Compound  Case  Method  Remark  Magnitude of the surface shear stress along the 5.09 Å cell edge [N/m]
vacuum-separated HfO2 (011) slab containing 8 cation layers and constructed from the monoclinic structure (space group P21/c)  oxygen replaced with nitrogen on both faces, 1 × (3 out, 2 in) per face per 37 Å² cell  r²SCAN+rVV10  not checked against measurements  1.57